Simulation summary

VSnS4 (vanadium tin sulfide) (P2/c), neutral S on the Sn site, cell size N_atoms = 24 / r²SCAN+D3(BJ) / average outward relaxation of the first-neighbor shell around the defect: -0.083 Å / largest host-atom relaxation distance: 0.331 Å
Ti-Ir-Pd-In compound Ti3IrPdIn3 (P-6), Ti-site Zr, 1 of 9 replaced / DFT (LDA) / density of states within about 0.4 eV of the Fermi energy: 0.704 states/eV per atom
La-Pd-Cu compound La2Pd2Cu (Immm) / DFT-PBEsol (remark: without LO-TO splitting) / highest optical phonon frequency at Γ: 185 cm-1
InZnBr3 (indium zinc bromide) (P1), neutral Zn on the In site (site 2 of 2), cell size N_atoms = 30 / DFT-r2SCAN / net μ_spin per cell: 0.999 Bohr magnetons / maximum site-projected spin moment: 0.357 Bohr magnetons